Simulation summary

Q: What does PBE+D3(BJ) give for Sn3SiGe2C2 in Cmm2 (remark: doubtful: it includes the strain energy of another functional's geometry)?
A: The mixing enthalpy with respect to P$\bar{4}$3m Sn$_3$SiGe$_4$ and P$\bar{4}$3m Sn$_3$SiC$_4$ is 229.2 meV/atom.